* MnGa2 (space group P-1): r2SCAN maximum on-site magnetic moment 3.47 Bohr magnetons, saturation magnetization 0.00 T, magnitude of the spin polarization at the Fermi level 0.00 %, ferromagnetic stabilization energy relative to the lowest competing magnetic order -178 meV per magnetic atom
* calcium uranium oxide Ca3UO6 (space group #148): r2SCAN with spin-orbit coupling r2SCAN spin splitting at the valence band maximum 0.000 meV, r²SCAN linear spin-splitting constant α_VBM 0.00 eV Å, proportion of Rashba-type spin texture at the VB edge calculated with r²SCAN 0.00 %, CB-edge spin splitting Δc from r2SCAN 0.000 meV, linear spin-splitting coefficient at the conduction band minimum (r2SCAN) 0.00 eV Å
* indium bismuth arsenide In4BiAs3 (space group #215): r2SCAN+rVV10 cell volume per atom 30.4 Å³ per atom
* Li2PtH6 (space group Fm-3m): r2SCAN cell volume per atom 8.3 Å³ per atom
* gallium titanium nitride GaTi8N4 (space group #87): r2SCAN+DMFT at 600 K with no U on the anions, paramagnetic, from the conductivity under 0.5 eV effective plasma frequency ωp from the DMFT optical spectral weight below 0.5 eV 3.54 eV
* tapiolite FeTa2O6: r2SCAN phonon mean free path at 50% cumulative lattice thermal conductivity at 300 K (BTE, r2SCAN) 21.5 nm, four-phonon (4ph) share of scattering among the phonons responsible for heat transport at 300 K from the Peierls–Boltzmann equation in r2SCAN 10.0 %
* strontium niobium oxide SrNb6O16 (space group #38): G0W0 from r2SCAN Nv*K* (electrons, G_0W_0) 1.7, G₀W₀ conduction-band effective mass in the light-mass direction 0.33 m0, G0W0 electron effective mass along the heaviest direction 3.60 m0, assured electron complexity factor (G0W0) 1.5, assured electron DOS mass mde from one-shot GW 0.98 m0
* strontium copper arsenide SrCu4As2 (space group #166), (0001) surface: r2SCAN+rVV10 electron work function 2.49 eV
* silver zinc gallium telluride AgZnGaTe3 (space group #20): r2SCAN cell volume per atom 29.9 Å³ per atom
* intermetallic Pd2In (space group #62): r2SCAN bandwidth of hyperbolic dispersion 0.00 eV, C* value in CIELAB colour space 7.2, L* 81, a* (redness/greenness) 2, b* (yellowness/blueness) 7, lowest plasma energy Ep over electric-field directions 3.72 eV
* intermetallic CoRu (space group #51): r2SCAN cell volume per atom 12.1 Å³ per atom
* Ti3ON3 (space group #217): r2SCAN r2SCAN Fermi-surface spread of the superconducting gap Δk, including any spin-orbit correction 20 %, r2SCAN London penetration depth λL in the clean limit, including any SOC correction 119 nm, ξ_clean (r²SCAN, incl. spin-orbit coupling correction, if any) 63 nm, λep⟨(ħω)²⟩ in r²SCAN, including any correction for spin–orbit coupling 1044 meV², logarithmic average phonon frequency ω_log 33.6 meV
* Tb2(CN2)NBr (space group #65): r2SCAN K0 93 GPa
* nickel tin arsenide Ni5SnAs2 (space group #71): the bands' velocities (r2SCAN, with PBEsol's spin-orbit correction) r2SCAN plasma energy including any spin-orbit correction 4.07 eV
* zirconium tantalum nitride ZrTa2N (space group #129): r2SCAN cell volume per atom 15.4 Å³ per atom
* Li5Ni2(PO4)3 (space group #2): r2SCAN+U cell volume per atom 10.4 Å³ per atom
* calcium aluminum oxide Ca5Al6O14 (space group #36): r2SCAN0, of the electrons alone, at long wavelengths refractive index anisotropy (Δn) 0.004, index of refraction 1.652
* Pr3Bi2Te (space group C2/c): r2SCAN+rVV10 ρ_calc 7.89 g/cm^3, energy above the lowest-energy combination of other phases -2 meV per atom, density of states at the Fermi level 0.32 per eV per atom
* barium zinc chloride BaZnCl4 (space group #88): HSE06 calculated bandgap energy 6.18 eV
* bismuth scandium telluride BiSc3Te2 (space group #71): r2SCAN+rVV10 shear elastic modulus 37 GPa, modulus of elasticity in tension 93 GPa
* ScSbS3 (space group P21/m): r2SCAN+rVV10 with the gap of HSE06, with independent particles k_film(193 nm) 2.60, index of refraction of the film at 193 nm 1.78
* lanthanum lutetium oxide LaLuO3 (space group #62): r2SCANh formation enthalpy -3.81 eV per atom
* intermetallic Y2Fe3Al (space group #166), (10-11) surface: r2SCAN electron work function 2.55 eV
* Cu2InAlSe3S (space group P1): Boltzmann equation in r2SCAN wave-like tunneling fraction of the lattice thermal conductivity at 300 K from the Boltzmann transport equation with r2SCAN 1.79 %, max-to-min anisotropy ratio of the phonon thermal conductivity at 300 K from r²SCAN BTE calculations 1.10, r2SCAN BTE phonon thermal conductivity κph in the direction of poorest heat conduction at 300 K 4.73 W/(m K), ⟨Γ/ω⟩ (phonon BTE, r2SCAN, 300 K) 2.80 %, directionally averaged lattice thermal conductivity κL at 300 K from the r2SCAN phonon BTE 4.96 W/(m K)